Computed values

Compound  Case  Method  Remark  Core-level Cu 2p3/2 binding energy (from the Fermi level, calibrated to one measured line) [eV]  Core-level Cu 2p3/2 binding-energy shift (relative to the substrate's own line) [eV]
clean Cu(111)  surface Cu atom (bonded to 9 Cu, and to O of the adsorbate; 0.1 Å above the adsorbate-free surface's top heavy atom; one of 2 alike) beside intact adsorbed Hf(OMe)4, at a coverage of 1.14/nm²  RPBE ΔSCF on r2SCAN+rVV10 geometries  its lab check passed, but had no case like this  932.41  -0.40